Simulation summary

1. Cs2PoBr5Cl (I4mm): HSE06 hybrid DFT computed energy gap 3.37 eV
2. Pb2ZnSeTe2 (I-4m2): HISS conduction-band effective mass 0.49 m₀
3. Ba2IrAgC (P4/mmm): DFT (PBEsol) bulk modulus B 62 GPa
4. Ti3Cu (P4/mmm): WC (remark: doubtful: it includes the strain energy of another functional's geometry) E_f -0.06 eV per atom
5. RhZr2 (I4/mcm): HISS density of states N(E) averaged over approximately EF ± 0.2 eV 0.814 states/eV per atom
6. Na2GaAlO4 (I-4): DFT-LDA Voigt–Reuss–Hill shear modulus 34.60 GPa, isotropic Young's modulus in the Voigt–Reuss–Hill (VRH) scheme 90.98 GPa, elastic stiffness coefficient c11 170.0 GPa, elastic stiffness coefficient c12 56.56 GPa, elastic stiffness coefficient c13 74.87 GPa
7. HgMoO4 (C2/c), +2.4% biaxial strain in the (100) plane: DFT-LDA computed energy gap 2.26 eV
8. Sr2Sn4SbAs3 (Cm): PET-OMAD-S (machine-learned potential) isotropic aggregate VS 2.216 km s⁻¹, θD^el 239.9 K
9. Pd2AuAgSn (P3m1), on the lattice of Pd2AuInSn: r2SCAN meta-GGA density of states N(E) averaged over approximately EF ± 0.2 eV 0.419 states/eV per atom, free-carrier plasma energy averaged over all directions 6.161 eV, Drude ħω_p (ab-plane component) 6.615 eV, ħω_p,c 5.134 eV, mean ρ0 × λ over crystal directions 11.40 10⁻¹⁶ Ω m², basal-plane ρλ 10.16 10⁻¹⁶ Ω m²
10. Fe9AlZn2 (P-3m1): PBEsol+DMFT maximum PM-phase persistent d-shell moment 1.836 μ_B, maximum instantaneous local moment of a d shell 2.348 μ_B
11. BaO2 (Pa-3): DD-r2SCANH computed Eg^dir 5.711 eV
12. ordered MgS0.8Te0.2 (I-4m2), -1% biaxial strain in the (001) plane: HSE06 hybrid DFT computed energy gap 2.45 eV